First-principles data

With PBEsol+U+V, we obtain for CaCu2O4 (space group I41/a) (element: Cu) an average linear-response Hubbard U of 12.15 eV, a mean linear-response V (metal–ligand) of 1.43 eV and a PBEsol+U+V d-orbital weight at the VBM of 3 %. Calculations on Magnéli phase V5O9 (space group P-1) (element: V) with PBEsol+U+V yield an average linear-response Hubbard U of 6.58 eV, a mean linear-response V (metal–ligand) of 1.30 eV and a PBEsol+U+V d-orbital weight at the VBM of 55 %. With PBEsol+U+V, we obtain for maricite-type AgMnVO4 (element: Mn) an average linear-response Hubbard U of 6.99 eV, a mean linear-response V (metal–ligand) of 0.94 eV and a PBEsol+U+V d-orbital weight at the VBM of 53 %. Calculations on V5O12 (space group P2_1/c, no. 14) (element: V) with PBEsol+U+V yield an average linear-response Hubbard U of 7.41 eV, a mean linear-response V (metal–ligand) of 1.89 eV and a PBEsol+U+V d-orbital weight at the VBM of 8 %. Calculations on NiAs2O4 (space group P4_2/mbc, no. 135) (element: Ni) with PBEsol+U+V yield an average linear-response Hubbard U of 8.16 eV, a mean linear-response V (metal–ligand) of 0.93 eV and a PBEsol+U+V d-orbital weight at the VBM of 1 %. Calculations on BaDy2MnO5 (space group Pnma, no. 62) (element: Mn) with PBEsol+U+V yield an average linear-response Hubbard U of 6.64 eV, a mean linear-response V (metal–ligand) of 0.74 eV and a PBEsol+U+V d-orbital weight at the VBM of 27 %. With PBEsol+U+V, we obtain for Li4Ni3Mn3W2O16 (space group Cm, no. 8) (element: Mn) an average linear-response Hubbard U of 6.94 eV, a mean linear-response V (metal–ligand) of 1.00 eV and a PBEsol+U+V d-orbital weight at the VBM of 19 %. Calculations on La6CoO12 (space group R-3, no. 148) (element: Co) with PBEsol+U+V yield an average linear-response Hubbard U of 8.17 eV, a mean linear-response V (metal–ligand) of 1.27 eV and a PBEsol+U+V d-orbital weight at the VBM of 0.00 %. With PBEsol+U+V, we obtain for Sr16V12O39 (space group P1, no. 1) (element: V) an average linear-response Hubbard U of 6.60 eV, a mean linear-response V (metal–ligand) of 1.52 eV and a PBEsol+U+V d-orbital weight at the VBM of 39 %. With PBEsol+U+V, we obtain for CuMgVO4 (space group Cmcm) (element: V) an average linear-response Hubbard U of 6.58 eV, a mean linear-response V (metal–ligand) of 1.63 eV and a PBEsol+U+V d-orbital weight at the VBM of 81 %. Calculations on Ni7Al16SnO32 (space group Cm, no. 8) (element: Ni) with PBEsol+U+V yield an average linear-response Hubbard U of 7.96 eV, a mean linear-response V (metal–ligand) of 1.09 eV and a PBEsol+U+V d-orbital weight at the VBM of 3 %. With PBEsol+U+V, we obtain for V7(PO4)6 (space group P-1) (element: V) an average linear-response Hubbard U of 6.43 eV, a mean linear-response V (metal–ligand) of 1.26 eV and a PBEsol+U+V d-orbital weight at the VBM of 65 %. Calculations on TiV3O9 (space group Cc, no. 9) (element: V) with PBEsol+U+V yield an average linear-response Hubbard U of 7.11 eV, a mean linear-response V (metal–ligand) of 1.85 eV and a PBEsol+U+V d-orbital weight at the VBM of 44 %. With PBEsol+U+V, we obtain for Sr4Ca3Co4Sn(PO4)8 (space group P1) (element: Co) an average linear-response Hubbard U of 7.65 eV, a mean linear-response V (metal–ligand) of 0.95 eV and a PBEsol+U+V d-orbital weight at the VBM of 1 %. With PBEsol+U+V, we obtain for BaNd2CoO5 (space group Immm, no. 71) (element: Co) an average linear-response Hubbard U of 7.55 eV, a mean linear-response V (metal–ligand) of 0.70 eV and a PBEsol+U+V d-orbital weight at the VBM of 17 %. With PBEsol+U+V, we obtain for RuTaO4 (space group I41md) (element: Ru) an average linear-response Hubbard U of 5.90 eV, a mean linear-response V (metal–ligand) of 1.26 eV and a PBEsol+U+V d-orbital weight at the VBM of 39 %. With PBEsol+U+V, we obtain for SrNi4O8 (space group R-3m, no. 166) (element: Ni) an average linear-response Hubbard U of 9.52 eV, a mean linear-response V (metal–ligand) of 1.26 eV and a PBEsol+U+V d-orbital weight at the VBM of 17 %.